Computed values

SrCaPt$_2$Zn$_2$ in P$\bar{3}$m1, No. 164 was studied in DFT-r2SCAN, where its interband imaginary permittivity ε″ at 0.5 eV equals 30, its interband imaginary permittivity ε″ at 0.75 eV equals 34, its interband imaginary permittivity ε″ at 1 eV equals 15, its interband imaginary permittivity ε″ at 1.25 eV equals 9.0, its interband imaginary permittivity ε″ at 1.5 eV equals 12 and its interband imaginary permittivity ε″ at 2 eV equals 16. Ag5Ga2Al4 in C2/m was studied in DFT-r2SCAN, where its interband imaginary permittivity ε″ at 0.5 eV equals 111, its interband imaginary permittivity ε″ at 0.75 eV equals 78, its interband imaginary permittivity ε″ at 1 eV equals 63, its interband imaginary permittivity ε″ at 1.25 eV equals 53, its interband imaginary permittivity ε″ at 1.5 eV equals 45 and its interband imaginary permittivity ε″ at 2 eV equals 25. Tb$_3$Se$_4$ in I$\bar{4}$3d, No. 220 was studied in DFT-r2SCAN, where its interband imaginary permittivity ε″ at 3 eV equals 3.0 and its interband imaginary permittivity ε″ at 5 eV equals 11. Within DFT-r2SCAN, Ca$_2$Pd$_3$ZnGa$_4$ in P$\bar{4}$m2, No. 115 is found to have an interband imaginary permittivity ε″ at 0.5 eV of 95, an interband imaginary permittivity ε″ at 0.75 eV of 50, an interband imaginary permittivity ε″ at 1 eV of 35, an interband imaginary permittivity ε″ at 1.25 eV of 26, an interband imaginary permittivity ε″ at 1.5 eV of 18 and an interband imaginary permittivity ε″ at 2 eV of 8.3. PdAu2Bi2Sb2 in C2/m was studied in r²SCAN+rVV10, where its interband imaginary permittivity ε″ at 3 eV equals 13 and its interband imaginary permittivity ε″ at 5 eV equals 5.6. Within DFT-r2SCAN, CaY$_2$Pd$_9$ in P4/mmm, No. 123 is found to have an interband imaginary permittivity ε″ at 3 eV of 19 and an interband imaginary permittivity ε″ at 5 eV of 9.5. Sc$_4$MgIr$_2$Ga in R$\bar{3}$m, No. 166 was studied in DFT-r2SCAN, where its interband imaginary permittivity ε″ at 3 eV equals 12 and its interband imaginary permittivity ε″ at 5 eV equals 12. Within DFT-r2SCAN, VZnGa in P4/nmm, No. 129 is found to have an interband imaginary permittivity ε″ at 0.5 eV of 28, an interband imaginary permittivity ε″ at 0.75 eV of 21, an interband imaginary permittivity ε″ at 1 eV of 25, an interband imaginary permittivity ε″ at 1.25 eV of 28, an interband imaginary permittivity ε″ at 1.5 eV of 36 and an interband imaginary permittivity ε″ at 2 eV of 33. Within DFT-r2SCAN, YPt$_3$Al$_2$ in P6$_3$/mmc, No. 194 is found to have an interband imaginary permittivity ε″ at 0.5 eV of 38, an interband imaginary permittivity ε″ at 0.75 eV of 46, an interband imaginary permittivity ε″ at 1 eV of 43, an interband imaginary permittivity ε″ at 1.25 eV of 22, an interband imaginary permittivity ε″ at 1.5 eV of 16 and an interband imaginary permittivity ε″ at 2 eV of 10. Sr$_5$MgAg$_2$ in I4/mcm, No. 140 was studied in DFT-r2SCAN, where its interband imaginary permittivity ε″ at 3 eV equals 2.5 and its interband imaginary permittivity ε″ at 5 eV equals 2.0. V3Mo3Ge2 in R32 was studied in DFT-r2SCAN, where its interband imaginary permittivity ε″ at 0.5 eV equals 58, its interband imaginary permittivity ε″ at 0.75 eV equals 59, its interband imaginary permittivity ε″ at 1 eV equals 56, its interband imaginary permittivity ε″ at 1.25 eV equals 44, its interband imaginary permittivity ε″ at 1.5 eV equals 41 and its interband imaginary permittivity ε″ at 2 eV equals 36. Within DFT-r2SCAN, LiScPdAl in F$\bar{4}$3m, No. 216 is found to have an interband imaginary permittivity ε″ at 0.5 eV of 17, an interband imaginary permittivity ε″ at 0.75 eV of 4.2, an interband imaginary permittivity ε″ at 1 eV of 2.5, an interband imaginary permittivity ε″ at 1.25 eV of 2.1, an interband imaginary permittivity ε″ at 1.5 eV of 5.3 and an interband imaginary permittivity ε″ at 2 eV of 20. Hf$_3$Cu in Pm$\bar{3}$n, No. 223 was studied in DFT-r2SCAN, where its interband imaginary permittivity ε″ at 0.5 eV equals 61, its interband imaginary permittivity ε″ at 0.75 eV equals 42, its interband imaginary permittivity ε″ at 1 eV equals 39, its interband imaginary permittivity ε″ at 1.25 eV equals 33, its interband imaginary permittivity ε″ at 1.5 eV equals 39 and its interband imaginary permittivity ε″ at 2 eV equals 28. Within DFT-r2SCAN, La$_3$RhSn$_5$ in P$\bar{6}$2m, No. 189 is found to have an interband imaginary permittivity ε″ at 0.5 eV of 60, an interband imaginary permittivity ε″ at 0.75 eV of 31, an interband imaginary permittivity ε″ at 1 eV of 24, an interband imaginary permittivity ε″ at 1.25 eV of 28, an interband imaginary permittivity ε″ at 1.5 eV of 26 and an interband imaginary permittivity ε″ at 2 eV of 19. Within DFT-r2SCAN, LaPt$_2$Si$_2$ in P4/nmm, No. 129 is found to have an interband imaginary permittivity ε″ at 0.5 eV of 50, an interband imaginary permittivity ε″ at 0.75 eV of 35, an interband imaginary permittivity ε″ at 1 eV of 33, an interband imaginary permittivity ε″ at 1.25 eV of 20, an interband imaginary permittivity ε″ at 1.5 eV of 14 and an interband imaginary permittivity ε″ at 2 eV of 12. Within DFT-r2SCAN, TaNi$_4$Ga in C2/m, No. 12 is found to have an interband imaginary permittivity ε″ at 3 eV of 22 and an interband imaginary permittivity ε″ at 5 eV of 10. Within DFT-r2SCAN, LaAu$_3$Al in P6$_3$/mmc, No. 194 is found to have an interband imaginary permittivity ε″ at 3 eV of 11 and an interband imaginary permittivity ε″ at 5 eV of 5.8. Zr$_4$Rh$_3$Au in Imm2, No. 44 was studied in DFT-r2SCAN, where its interband imaginary permittivity ε″ at 3 eV equals 16 and its interband imaginary permittivity ε″ at 5 eV equals 10. Fe5Pt4Au in P4/mmm was studied in DFT-r2SCAN, where its interband imaginary permittivity ε″ at 0.5 eV equals 30, its interband imaginary permittivity ε″ at 0.75 eV equals 20, its interband imaginary permittivity ε″ at 1 eV equals 18, its interband imaginary permittivity ε″ at 1.25 eV equals 22, its interband imaginary permittivity ε″ at 1.5 eV equals 22 and its interband imaginary permittivity ε″ at 2 eV equals 26. Within DFT-r2SCAN, CaAg$_2$Ga$_2$ in I4/mmm, No. 139 is found to have an interband imaginary permittivity ε″ at 0.5 eV of 58, an interband imaginary permittivity ε″ at 0.75 eV of 22, an interband imaginary permittivity ε″ at 1 eV of 20, an interband imaginary permittivity ε″ at 1.25 eV of 20, an interband imaginary permittivity ε″ at 1.5 eV of 13 and an interband imaginary permittivity ε″ at 2 eV of 11. Within DFT-r2SCAN, Y$_2$Ag$_5$Zn$_5$ in Pmmm, No. 47 is found to have an interband imaginary permittivity ε″ at 0.5 eV of 113, an interband imaginary permittivity ε″ at 0.75 eV of 46, an interband imaginary permittivity ε″ at 1 eV of 25, an interband imaginary permittivity ε″ at 1.25 eV of 17, an interband imaginary permittivity ε″ at 1.5 eV of 16 and an interband imaginary permittivity ε″ at 2 eV of 8.5. Within DFT-r2SCAN, A15 Nb$_3$Au is found to have an interband imaginary permittivity ε″ at 0.5 eV of 122, an interband imaginary permittivity ε″ at 0.75 eV of 101, an interband imaginary permittivity ε″ at 1 eV of 59, an interband imaginary permittivity ε″ at 1.25 eV of 43, an interband imaginary permittivity ε″ at 1.5 eV of 44 and an interband imaginary permittivity ε″ at 2 eV of 31. Ir$_3$ZnIn$_2$ in P4/mmm, No. 123 was studied in DFT-r2SCAN, where its interband imaginary permittivity ε″ at 3 eV equals 13 and its interband imaginary permittivity ε″ at 5 eV equals 5.4. PaCuGeO in P4/nmm, No. 129 was studied in DFT-r2SCAN, where its interband imaginary permittivity ε″ at 3 eV equals 6.9 and its interband imaginary permittivity ε″ at 5 eV equals 6.8.